ordered Ba₀.₂₅Sr₀.₇₅Pb (space group Cm) by r²SCAN (remark: doubtful: it includes the strain energy of another functional's geometry) -> energy of mixing from BaPb and SrPb in the Cmcm structure 7.036 meV/atom